Simulation summary

the reaction Al(CH3)2Br* → Al(CH3)2* + Br* on Al-terminated Al3Ta(110) / r2SCAN+rVV10//rev-vdW-DF2 (remark: this method puts whole depositions too far uphill) / reaction energy at infinite separation of the adsorbed species: 0.46 eV
CH₃C(C)C* dissociation to CH₂C(C)C* + H* at the (101̄5) surface of ruthenium / RPBE//rev-vdW-DF2 (remark: not checked against measurements) / reaction energy at infinite separation of the adsorbed species: 0.03 eV
the reaction Al(N(CH3)2)Br2* → AlBr2* + N(CH3)2* on Al-terminated Al3Ti(110) / r2SCAN+rVV10//rev-vdW-DF2 (remark: this method puts whole depositions too far uphill) / reaction energy at infinite separation of the adsorbed species: 0.28 eV
surface dissociation step Al(C₂H₅)Cl* + * → Al(C₂H₅)* + Cl* on Al/Rh-terminated RhAl(110) / optB88-vdW//rev-vdW-DF2 (remark: this method puts whole depositions too far uphill) / reaction energy at infinite separation of the adsorbed species: 0.05 eV
the reaction MoO2Br* → MoO2* + Br* on Mo(111) / r2SCAN+rVV10//rev-vdW-DF2 (remark: this method puts whole depositions too far uphill) / reaction energy at infinite separation of the adsorbed species: -0.22 eV
surface reaction MoNI₂(ads) → MoI₂(ads) + N(ads) on the Mo/N termination of β-Mo₂N(001) / r2SCAN+rVV10//rev-vdW-DF2 (remark: this method puts whole depositions too far uphill; the program warned about an electronic state) / reaction energy at infinite separation of the adsorbed species: 0.11 eV
dissociation of adsorbed CH₂NH into CH₂N* and H* on Si-terminated t-WSi₂(112) (tetragonal) / optB88-vdW//rev-vdW-DF2 (remark: not checked against measurements) / reaction energy at infinite separation of the adsorbed species: -0.33 eV
surface dissociation step CH₃C(N)NCH(CH₂)CH₂* + * → CH₃C(N)NCH(CH)CH₂* + H* on Al/Co-terminated CoAl(110) / r2SCAN+rVV10//rev-vdW-DF2 (remark: not checked against measurements; the slab's lower magnetic state isn't used) / reaction energy at infinite separation of the adsorbed species: -0.15 eV
Si0.5Ge0.5(100)-(2×1), with one F on each dimer atom, etch step (*Ge)(*Si)SiF2 + F(g) → (*Si)SiF3 + *Ge• (F• breaking the Si-Ge back bond, from the Si side; once the site has reacted with 1 F2), at a site where one Si atom starts bonded to F at 1.59, F at 1.59, Si at 2.34, Ge at 2.38 Å, 1.22 nm² cell / rev-vdW-DF2//r2SCAN+rVV10 (remark: not checked against measurements; its electronic state is in doubt; one random arrangement of the alloy) / product energy with respect to the separated reactants: -4.22 eV
amorphous Al₂O₃ surface bearing 7.2 OH groups per nm², reaction O-[C6H15Si]* + MoCl5 → O-MoCl4* + [C6H15Si]Cl at a full inhibitor layer of butyl(dimethylamino)dimethylsilane (bound by SiMe2(nBu)(NMe2) + H* → SiC6H15* + C2H7N; 2.7 per nm²), less one molecule per cell,, in-plane cell area 1.11 nm² / rev-vdW-DF2//r2SCAN+rVV10 (remark: not checked against measurements; one patch of a glass that a learned potential made; the reference layer relaxed to a lower form; the slab has a lower form) / ΔE_rxn (separated reactants → adsorbed products): -1.23 eV / overall energy change of reaction from isolated reactants to isolated products: -1.07 eV
Cl/Ge(110), reaction GeH4(g) + Cl* → GeH3* + HCl(g) (exchange with a surface group; the two bonds swap partners) at a surface Ge atom, in-plane supercell area 1.36 nm² / HSE06-D3(BJ)//r2SCAN+rVV10 (remark: not checked against measurements; a state may be no true minimum; includes the strain of a crowded layer) / E_rxn with the gaseous product still adsorbed, relative to the separated reactants: 1.99 eV
BPSG with an atomic ratio B:P:Si = 3:2:14 (modeled as Si₂₈B₆P₄O₇₅), reaction B-O + HF → B-F + H-O of one molecule with one B-O bond, averaged over 3 representative bonds / r2SCAN on r2SCAN+rVV10 geometries (remark: the same calculation in r2SCAN+rVV10 missed its lab check on reaction energies; the glass is a bond-switching model; at some sites the attacked bond doesn't fully break) / reaction energy relative to the gas-phase molecule and the pristine glass (negative = exothermic): -0.21 eV
BHCl* dissociation to BH* + Cl* at the (111) surface of rhodium / r2SCAN+rVV10//rev-vdW-DF2 (remark: not checked against measurements; the slab's lower magnetic state isn't used) / reaction energy at infinite separation of the adsorbed species: -0.98 eV
Ir(111) with a terrace Cl coverage of 5.9 nm⁻², etch step *IrCl3 + *Cl → IrCl4(g) (the Ir is an adatom, and takes Cl from the terrace), 1.02 nm² slab cell / r2SCAN+rVV10 (remark: not checked against measurements; the open-shell product is less sure) / net reaction energy after product desorption: 4.52 eV / E_des(product): 4.08 eV / E_des of the product from its lowest-energy adsorbed state found: 4.60 eV
bare TiN(100), reaction BuCHCH2 → C6H11* + H* (by C-H scission, with the H going to the surface's N; BuCHCH2 = 1-hexene), 1.16 nm² cell / RPBE//r2SCAN+rVV10 (remark: not checked against measurements) / ΔE_rxn (separated reactants → adsorbed products): 1.61 eV
C₂H₄* dissociation to CH₂CH* + H* at the (0001) surface of cobalt / RPBE//rev-vdW-DF2 (remark: not checked against measurements) / reaction energy at infinite separation of the adsorbed species: 0.15 eV
reaction H2* + Cl* → HCl* + H* on Al-terminated θ-CuAl2(001) precovered with 9.6 Cl per nm², slab cell with a surface area of 1.46 nm² / rev-vdW-DF2 (remark: not checked against measurements; the surface itself rearranges; an adsorbed state may be short-lived; the layer has a lower arrangement that the search missed; may include a further rebuilding of the surface) / reaction energy at infinite separation of the adsorbed species: 0.58 eV
Si-H-terminated α-cristobalite SiO₂(101) (4.9 groups/nm²), reaction Si-H* + HfCl4 → Si-Cl* + HfHCl3, in-plane cell area 1.63 nm² / rev-vdW-DF2//r2SCAN+rVV10 (remark: not checked against measurements) / ΔE_rxn (separated reactants → adsorbed products): 0.71 eV / overall energy change of reaction from isolated reactants to isolated products: 1.07 eV / energy of desorption of the volatile product: 0.36 eV
CH₃CH₂CH₂CH* dissociation to CH₃CH₂CH₂C* + H* at the (111) surface of nickel / RPBE//rev-vdW-DF2 (remark: not checked against measurements) / reaction energy at infinite separation of the adsorbed species: -0.55 eV
β-Si₃N₄(101̄0) slab capped with 4.5 NH₂/nm² and 4.5 NH/nm², etch step (*N)3Si(NH2) + HF(g) + HF(g) → (*N)2SiF(NH2) + *NH + HF(g) (HF breaking the Si-N back bond, with a second HF as the proton's relay), A_cell = 1.32 nm² / rev-vdW-DF2//r2SCAN+rVV10 (remark: not checked against measurements) / relative energy of the separated products (separated reactants = 0): -0.40 eV / E(separated products) − E(separated reactants) at the best site found: -0.77 eV / energy of reaction from infinitely separated reactants to surface-bound products prior to desorption: -1.31 eV
clean Si(001)-(2×1) modelled with a four-dimer supercell, reaction Ge2H6(g) → GeH3* + GeH3* (dissociative adsorption; the two halves go to facing atoms of two dimer rows) at whichever two nearby dimer atoms give the lowest path (bare Si and bare Si), in-plane supercell area 1.18 nm² / HSE06-D3(BJ)//r2SCAN+rVV10 (remark: not checked against measurements; a state with two lone dangling bonds may have a lower, spin-polarized form; its electronic state is in doubt) / E_rxn (product vs. separated reactants): -2.38 eV
uncovered (110) surface of SnO₂ in the rutile structure, ligand transfer O* + SF4 → O-SF3* + F*, which hands F to a top Sn atom (originally bonded to 5 O), 1.29 nm² slab cell / r2SCAN+rVV10 (remark: not checked against measurements; sensitive to the slab's thickness) / product energy with respect to the separated reactants: -2.10 eV
amorphous TiO₂ (4.1 OH/nm²) after the reaction O-H* + Ru(PhEt)(Et-chd) → O-Ru(PhEt)(Et-chd·H)*, reaction Ru(PhEt)(Et-chd·H)* + H2 → Ru(Et-chd·H)(H2)* + PhEt (with the co-reactant's H-H bond parted), in-plane cell area 1.46 nm² / HSE06-D3(BJ)//r2SCAN+rVV10 (remark: not checked against measurements; one patch of a glass that a learned potential made; the precursor's own reaction is doubtful) / overall energy change of reaction from isolated reactants to isolated products: 0.97 eV
the reaction OH* → H* + O* on Si-terminated ZrSi2(021) (axes c < a < b) / optB88-vdW//rev-vdW-DF2 (remark: not checked against measurements) / reaction energy at infinite separation of the adsorbed species: -0.68 eV
bare W(110) facet, reaction WF5* → WF4* + F* (further dissociation; following WF6 → WF5* + F*; the grafted W is bonded to four W of the surface), in-plane supercell area 1.13 nm² / rev-vdW-DF2//r2SCAN+rVV10 (remark: not checked against measurements) / reaction energy (negative = exothermic): -0.54 eV / reaction energy into the product at the optimal site identified: -0.63 eV
the reaction SiClF* → SiCl* + F* on Ni/Si-terminated NiSi(010) (axes b < a < c) / r2SCAN+rVV10//rev-vdW-DF2 (remark: not checked against measurements) / reaction energy at infinite separation of the adsorbed species: -0.28 eV
F–H bond cleavage (HF* → F* + H*) on the Si termination of hexagonal MoSi₂(101̄1) / rev-vdW-DF2 (remark: not checked against measurements) / reaction energy at infinite separation of the adsorbed species: -1.44 eV
Al–Br bond cleavage in adsorbed Al(CH₃CH(CH₂)CH₃)Br to give adsorbed Al(CH₃CH(CH₂)CH₃) and Br on Al/Sc-terminated Al₃Sc(111) / RPBE//rev-vdW-DF2 (remark: this method puts whole depositions too far uphill) / reaction energy at infinite separation of the adsorbed species: -0.06 eV